[r²SCAN+rVV10//rev-vdW-DF2] F transfer from adsorbed CH3F to the Si/Ti-terminated C54-TiSi2(131) surface (unit cell with a < b < c) to give CH3* and F* (remark: the same calculation in rev-vdW-DF2 missed its lab check; a structure isn't fully relaxed): activation barrier relative to the adsorbed reactant = 0.52 eV, saddle-point energy with respect to the gaseous reactant = -0.40 eV
[rev-vdW-DF2] reaction MoO2(acac)2* → MoO(acac)2* + O* on Mo(110) precovered with 1.1 acac per nm², 1.75 nm² cell, acac: acetylacetonate (remark: this method missed its lab check on clean surfaces' barriers; the program warned about an electronic state; the saddle has no imaginary mode on a rigid slab; the search may have missed a lower arrangement of the layer): activation barrier relative to the adsorbed reactant = 0.43 eV
[rev-vdW-DF2] the reaction SiF4* → SiF3* + F* on Pt(111) (remark: this method missed its lab check): activation barrier relative to the adsorbed reactant = 1.13 eV, saddle-point energy with respect to the gaseous reactant = 0.91 eV
[RPBE//rev-vdW-DF2] dissociation of adsorbed CH3CH(CH3)C(CH3)CH3 into adsorbed CH3C(CH3)C(CH3)CH3 and H on the Al/Ru-terminated RuAl(110) surface: activation barrier relative to the adsorbed reactant = 0.03 eV
[optB88-vdW//rev-vdW-DF2] the reaction SiF4* → SiF3* + F* on Si-terminated NbSi2(10-12) precovered with 5.2 Cl per nm², 1.53 nm² cell (remark: the same calculation in rev-vdW-DF2 missed its lab check on clean surfaces' barriers): activation barrier relative to the adsorbed reactant = 1.13 eV, reverse reaction barrier with respect to separately adsorbed products = 1.44 eV, saddle-point energy with respect to the gaseous reactant = 0.79 eV, ΔΔE_TS (covered − clean, each vs. gas phase) = 0.44 eV
[rev-vdW-DF2] Si2Cl6* dissociation to 2 SiCl3* on NiSi2(111) (Si-terminated) with a preadsorbed CH2CHCH2 coverage of 5.2 nm⁻², 1.15 nm² cell (remark: this method missed its lab check on clean surfaces' barriers; the surface itself rearranges; the layer has a lower arrangement that the search missed; the barrier may be too high, as the path starts above the reactants' lowest state; the layer rearranges into a higher form than its reference, and a lower one may exist; the search may have missed a lower arrangement of the layer; the barrier may be too low, as DFT didn't follow the whole path): activation barrier relative to the adsorbed reactant = 6.43 eV
[rev-vdW-DF2] the reaction CH3C(O)2CC(O)O* → CH3C(O)O* + CC(O)O* on Rh(100) (remark: this method missed its lab check): activation barrier relative to the adsorbed reactant = 0.75 eV
[rev-vdW-DF2] reaction Zr(CH3O)(MeCp)2(CH3)* → Zr(CH3O)(MeCp)(CH3)* + (MeCp)* on Al-terminated D023-ZrAl3(110) (remark: this method missed its lab check; the saddle is mainly another motion than the bond's breaking): activation barrier relative to the adsorbed reactant = 0.85 eV, saddle-point energy with respect to the gaseous reactant = -0.45 eV